Simulation summary

Within r2SCAN+rVV10, Lu5Au2Te2 (Cmce) is found to have a states at Fermi level with spin-orbit coupling of 0.77 per eV per atom.